First-principles data

Stillinger-Weber (force field) gives orthorhombic Hg3Se2Te (No. 44) a bulk modulus of 48 GPa.
rev-vdW-DF2 predicts that monoclinic FeC2N2Te2 (No. 12) has a density of 4.708 g/cm³, a mean distance to the nearest neighbour of 1.529 Å, a lattice constant a of 10.96 Å, a lattice constant b of 3.833 Å, a lattice constant c of 6.248 Å and a β of the conventional cell of 102.8 °.
DFT (PBE) predicts that orthorhombic In2GaPAs2 (No. 44) has a formation energy of -0.3 eV/atom.
WC predicts that tetragonal hafnium germanate (HfGeO4) (No. 115) has a computed smallest direct gap of 1.135 eV.
MACE-MPA-0 (machine-learned potential) predicts that LaAl6 (Pm-3m) (remark: without LO-TO splitting) has a highest zone-center phonon frequency of 466 cm-1.
DFT-LDA predicts that cubic MgZn (No. 221) has a density of states within about 0.2 eV of the Fermi level of 0.332 states/eV per atom and a mean Fermi velocity of 13.17 10⁵ m/s.
SevenNet-l3i5 (machine-learned potential) predicts that defect chalcopyrite CdIn2Te4 (I-4) (+1.6% uniaxial strain along [001]) has an energy relative to the unstrained cell of 0.545 meV/atom and a uniaxial stress, positive in tension of 0.293 GPa.
revPBE gives orthorhombic Mg2ZnO3 (No. 71) ((010) biaxial strain, ε = -2%) a computed band gap of 2.9 eV.
rev-vdW-DF2 gives monoclinic Al3B5N8 (No. 5) a formation energy of -1.2 eV/atom.
B3LYP gives GeInSb3S7 (P3m1) a computed smallest direct gap of 1.470 eV.
revPBE predicts that orthorhombic AlTaS4 (No. 65) (-1% [100] uniaxial strain) has a density of states within about 0.2 eV of the Fermi level of 0.155 states/eV per atom.
MACE-MPA-0 (machine-learned potential) predicts that rhombohedral ScIn2GaO6 (No. 146) ((0001) biaxial strain, ε = -3%) has an energy relative to the unstrained cell of 23.53 meV/atom and a mean in-plane stress, positive in tension of -10.65 GPa.
PBE+D3(BJ) gives hexagonal Mo3ReS8 (No. 187) (-1.5% [1-100] uniaxial strain) a volume of 17 Å³/atom.
DFT-LDA predicts that phenacite-type germanium nitride has a formation energy of -0.3 eV/atom. Experimentally, Ge3N4 (phase not stated) has a formation enthalpy of -65.27 kJ/mol, or -0.09664 eV/atom (298 K).
HSE06@PBE predicts that a two-dimensional crystal of Tl2ClI (biaxial in-plane strain ε = +1.5%) (remark: doubtful) has an ionization energy of 5.7 eV.
DFT (PBE) predicts that In2GaAlS6 (R3) (remark: doubtful: the result may have an error that comes from the set-up or the analysis) has a mean distance from the S site to its first shell of neighbours of 2.512 Å.
r2SCAN meta-GGA predicts that orthorhombic Sr2HfTiO6 (No. 25) ((001) biaxial strain, ε = +3%) has a lattice constant a of 4.147 Å, a lattice constant b of 8.210 Å, a lattice constant c of 3.989 Å, a density of 6.084 g/cm³, a mean distance to the nearest neighbour of 2.128 Å and a shortest distance from Sr to its first shell of neighbours of 2.739 Å.
SevenNet-0 (machine-learned potential) gives tetragonal Mn6SnGeC2 (No. 123) (+2% [001] uniaxial strain) an energy relative to the unstrained cell of 2.819 meV/atom and a uniaxial stress, positive in tension of 3.880 GPa.
DFT (PBEsol) gives tetragonal GeSi5N8 (No. 82) (at a pressure of 8 GPa) a lowest optical phonon at the zone centre (negative if imaginary) of 215.3 cm⁻¹, a mean electronic relative permittivity of 4.826, a long-wavelength refractive index (mean over directions) of 2.197 and a birefringence (extraordinary less ordinary index) of -0.001.
DFT (PBEsol) gives FeCoSn2 (P2/m) a net magnetic moment of 0.4 μB/atom.
DFT-LDA gives trigonal AuAg2 (No. 164) a volume of 16 Å³/atom.
DFT (PBE) gives trigonal CrMnSe2 (No. 164) (remark: not the ground state) a lattice constant a of 3.801 Å, a lattice constant c of 5.902 Å, a density of 5.955 g/cm³, a mean distance to the nearest neighbour of 2.630 Å, a shortest distance from Cr to its first shell of neighbours of 2.615 Å and a longest distance from Cr to its first shell of neighbours of 2.951 Å.
DFT (PBE) predicts that rhombohedral Mg4MnO5 (No. 166) (-1.6% [0001] uniaxial strain) has a computed band gap of 0.9 eV.
DFT (PBEsol) gives orthorhombic GeTiO4 (No. 65) (remark: without LO-TO splitting) a highest zone-center phonon frequency of 799 cm-1.